First-principles data

Within DFT-PBE, CeTa2B3 (space group No. 63) is found to have a density of 10.63 g/cm³, an energy above competing phases of 29 meV/atom, a cohesive energy of 7.22 eV/atom and a states at Fermi level of 0.81 per eV per atom. KAlTiO4 (space group P-3) was studied in DFT (r2SCAN), where its density equals 2.74 g/cm³, its energy above competing phases equals 23 meV/atom and its cohesive energy equals 5.96 eV/atom. NaMn2AsO (space group No. 99) was studied in DFT (r2SCAN), where its density equals 4.14 g/cm³, its cohesive energy equals 3.69 eV/atom and its states at Fermi level equals 0.016 per eV per atom. Within r2SCAN+rVV10, KOH·2H2O (space group No. 26) is found to have a density of 1.83 g/cm³, an energy above competing phases of 13 meV/atom and a cohesive energy of 3.59 eV/atom. Mg2MnZn3 (space group No. 166) was studied in DFT (r2SCAN), where its density equals 5.09 g/cm³, its energy above competing phases equals -7 meV/atom, its cohesive energy equals 1.99 eV/atom and its states at Fermi level equals 0.23 per eV per atom. TlMnFeS3 (space group No. 20) was studied in DFT (r2SCAN), where its density equals 4.84 g/cm³ and its cohesive energy equals 3.84 eV/atom. YTiBSe (space group No. 186) was studied in DFT-PBE, where its density equals 5.26 g/cm³, its energy above competing phases equals 462 meV/atom, its cohesive energy equals 5.43 eV/atom and its states at Fermi level equals 0.31 per eV per atom. Within DFT-PBE, Dy2O2ICl (space group No. 63) is found to have a density of 5.56 g/cm³ and an energy above competing phases of 17 meV/atom. MnFeIn2O6 (space group No. 187) was studied in r2SCAN+U, where its density equals 6.18 g/cm³ and its energy above competing phases equals 10 meV/atom. La3Th4Sc4 (space group No. 139) was studied in DFT-PBEsol, where its density equals 8.00 g/cm³ and its states at Fermi level equals 1.61 per eV per atom. Within r2SCAN+rVV10, Ta7Co4B7Te2 (space group No. 8) is found to have a density of 11.59 g/cm³, an energy above competing phases of 106 meV/atom, a cohesive energy of 6.94 eV/atom and a states at Fermi level of 0.32 per eV per atom. Within r2SCAN+U, MnFe2TcO6 (space group No. 7) is found to have a density of 5.63 g/cm³ and an energy above competing phases of 39 meV/atom. YCoSn (space group No. 189) was studied in r2SCAN+rVV10, where its density equals 7.45 g/cm³, its cohesive energy equals 4.73 eV/atom and its states at Fermi level equals 0.568 per eV per atom. Within DFT (r2SCAN), YCo6 (space group No. 58) is found to have a density of 7.81 g/cm³, an energy above competing phases of 29 meV/atom, a cohesive energy of 4.70 eV/atom and a states at Fermi level of 0.46 per eV per atom. ThMnCoGe2 (space group No. 139) was studied in DFT (r2SCAN), where its density equals 9.13 g/cm³, its energy above competing phases equals 39 meV/atom, its cohesive energy equals 4.87 eV/atom and its states at Fermi level equals 0.43 per eV per atom. L21 Ni2ZrSn was studied in DFT-PBE, where its density equals 8.63 g/cm³, its energy above competing phases equals 51 meV/atom, its cohesive energy equals 5.22 eV/atom and its states at Fermi level equals 0.55 per eV per atom. When Ni2ZrSn (Fm-3m) is measured, the density is 8.82 g/cm³ (MnCu2Al type (Heusler), X-ray density, X-ray powder diffraction). BiPO4 (space group I41/a) was studied in DFT-PBE, where its density equals 6.92 g/cm³, its energy above competing phases equals 66 meV/atom and its cohesive energy equals 4.94 eV/atom. When BiPO4 (P21/m) is measured, the density is 6.323 g/cm³. Within r2SCAN+rVV10, Y2Te3 (space group No. 12) is found to have a density of 5.33 g/cm³, an energy above competing phases of 64 meV/atom and a cohesive energy of 4.86 eV/atom. Sr2LaTaO6 (space group No. 14) was studied in DFT (r2SCAN), where its density equals 6.52 g/cm³, its energy above competing phases equals 0 meV/atom and its cohesive energy equals 6.62 eV/atom. Ni2BeAl (space group No. 123) was studied in DFT (r2SCAN), where its density equals 6.20 g/cm³, its energy above competing phases equals 46 meV/atom, its cohesive energy equals 4.70 eV/atom and its states at Fermi level equals 0.47 per eV per atom. RbBi2F7 (space group No. 164) was studied in r2SCAN+rVV10, where its density equals 6.96 g/cm³, its energy above competing phases equals 72 meV/atom and its cohesive energy equals 3.91 eV/atom. Cs4Cu3F8 (space group No. 139) was studied in DFT-PBE, where its density equals 3.98 g/cm³, its energy above competing phases equals 48 meV/atom and its cohesive energy equals 3.58 eV/atom. Within r2SCAN+rVV10, K5Ti3O8 (space group No. 2) is found to have a density of 2.66 g/cm³, an energy above competing phases of 145 meV/atom and a cohesive energy of 5.20 eV/atom. Within DFT (r2SCAN), RbLiMg2F6 (space group No. 162) is found to have a density of 2.83 g/cm³ and a cohesive energy of 4.62 eV/atom.